First-principles data

Q: What does LDA give for ZnPtZr4 (C2/m)?
A: The electronic DOS in a window of about ±0.2 eV centered on the Fermi energy is 0.697 states/eV per atom.

Task: estimate the PBEsol result for Nb3B2 (P4/mbm).
Answer: E_form -0.70 eV atom⁻¹

Task: estimate the PBE result for the (11-20) facet of layered CoLiO2 (R-3m) (5.7 Å film).
Answer: WF 4.40 eV
Experimentally, CoLiO2 (R-3m) has a work function of 4.36 eV (p-type).

Q: What does PBE+D3(BJ) give for a neutral Te vacancy in ZrTe2 (P-3m1) (under +1% of biaxial strain in the (0001) plane, 27-atom cell)?
A: The electronic DOS in a window of about ±0.4 eV centered on the Fermi energy is 0.425 states/eV per atom.

Q: What does LDA give for Cl substituting for C in Zr2CS MAX phase (P63/mmc) (1 in 8)?
A: The electronic DOS in a window of about ±0.4 eV centered on the Fermi energy is 0.355 states/eV per atom.

Task: estimate the WC result for Ru3W (P63/mmc).
Answer: electronic DOS in a window of about ±0.2 eV centered on the Fermi energy 1.018 states/eV per atom

Q: What does PBEsol give for a slab cut parallel to the (0001) plane of NbSi2 (about 9 Å thick, with Mo for the outermost Nb)?
A: The average nearest-neighbor distance is 2.510 Å, the vertical distance between the top and bottom atoms is 6.613 Å and the nearest-neighbour separation between a substitutional atom and the host film is 2.438 Å.

Task: estimate the MACE-MPA-0 (machine-learned potential) result for Si(As) in icosahedral boron arsenide (B6As) (1 in 4).
Answer: substitution energy 0.12 eV

Task: estimate the RPBE result for ZrHfCN (R3m) (remark: doubtful: it includes the strain energy of another functional's geometry).
Answer: E_form -1.32 eV atom⁻¹

Q: What does PBE+D3(BJ) give for a freestanding sheet of SnSSe (P21/m) (1 layer)?
A: The average nearest-neighbor distance is 2.627 Å, the vertical distance between the top and bottom atoms is 3.413 Å, the unit-cell parameter a is 3.744 Å and the lattice parameter b is 12.92 Å.

Q: What does PBEsol give for In3ScY2N6 (C2)?
A: The Voigt–Reuss–Hill shear modulus is 99.20 GPa, the VRH Young's modulus is 250.7 GPa and the Poisson's ratio (Hill) is 0.264.

Q: What does HSE06@PBE give for a (110) film of InAs (about 9 Å thick, with N for the outermost As) (remark: doubtful: the k-mesh, or the interpolation on it, may be too coarse)?
A: The valence band maximum below the vacuum level is 5.26 eV.

Q: What does LDA give for SnGeSSe (R3m) (remark: doubtful: it includes the strain energy of another functional's geometry)?
A: The E_form is -0.34 eV atom⁻¹.

Task: estimate the HSE06@PBE result for the (100) facet of Zn5SeTe4 (I-4) (4.7 Å film).
Answer: calculated band gap 2.79 eV

Q: What does PET-MAD-S 1.6 (machine-learned potential) give for neutral V(Mo) in MoWN2 (Cmce) (32-atom cell, from the pure elements)?
A: The energy of formation is 0.32 eV.

Q: What does PBE give for Pd3Na (I4/mmm)?
A: The electronic DOS in a window of about ±0.2 eV centered on the Fermi energy is 1.142 states/eV per atom and the mean Fermi velocity ⟨vF⟩ is 2.174 10⁵ m/s.

Q: What does BLYP give for the (001) facet of rocksalt LaSe (18.3 Å film)?
A: The electronic DOS in a window of about ±0.2 eV centered on the Fermi energy is 0.673 states/eV per atom.

Task: estimate the PBE result for Co3NiB2 (Fmm2).
Answer: magnetic moment 0.45 μ_B/atom

Q: What does rVV10 give for NbTaPdSe6 (Cm)?
A: The E_form is -0.64 eV atom⁻¹.

Q: What does PBEsol give for the (110) facet of Ga2Sc3N5 (I4/mmm) (6.6 Å film)?
A: The specific surface energy is 1.11 J m-2.

Q: What does PET-OMAD-S (machine-learned potential) give for the (11-20) facet of WC-type NbN (7.4 Å film)?
A: The specific surface energy is 2.84 J m-2.

Q: What does PBEsol give for the (100) facet of Hg4MgS5 (I-4m2) (4.1 Å film)?
A: The average nearest-neighbor distance is 2.440 Å, the slab thickness between the outermost nuclei is 3.573 Å and the shortest interatomic distance is 2.382 Å.

Q: What does PBE give for the (11-20) surface of MgSnN2 (P3m1) (8.6 Å film)?
A: The electron affinity χ is 4.84 eV.

Q: What does PBE give for HfTi2TaNb2N6 (Pmm2)?
A: The mean separation ⟨d⟩ between tantalum and its 6 closest neighbors is 2.233 Å.

Task: estimate the r2SCAN result for the (010) surface of TiPdSi2 (P21/m) (3.5 Å film).
Answer: electronic DOS in a window of about ±0.2 eV centered on the Fermi energy 0.693 states/eV per atom

Task: estimate the PBEsol result for the (11-20) facet of Al2Ga3NP4 (R3m) (7.5 Å film).
Answer: average nearest-neighbor distance 2.191 Å, slab thickness between the outermost nuclei 6.349 Å and shortest interatomic distance 1.812 Å

Q: What does LAK give for a neutral Si-on-Sn antisite in GeSi3C3Sn (P3m1) (32-atom cell, from the pure elements) (remark: doubtful: it includes the strain energy of another functional's geometry)?
A: The energy of formation is -2.19 eV.

Task: estimate the PBE result for the (001) facet of WGeSi (Cmcm) (11.6 Å film) (remark: doubtful).
Answer: electronic DOS in a window of about ±0.2 eV centered on the Fermi energy 0.577 states/eV per atom

Q: What does PBE give for neutral V(Ti) in TiBaO3 (Pm) (30-atom cell) (remark: doubtful)?
A: The net spin magnetic moment per cell is 4 μ_B.

Q: What does PBEsol give for the (100) facet of orthorhombic NiGe (Pnma) (10.8 Å film)?
A: The WF is 4.70 eV.

Task: estimate the PBEsol result for neutral Al(i) in rhombohedral Al4C3 (28-atom cell).
Answer: maximum atomic displacement in the host lattice 0.538 Å

Q: What does MACE-MPA-0 (machine-learned potential) give for Co substituting for Cu in Au3CuNi2Sn2 (Amm2) (1 in 4) (remark: doubtful: it relaxed to a cell whose proportions differ from the given one's by over 8%)?
A: The substitution energy is 0.56 eV.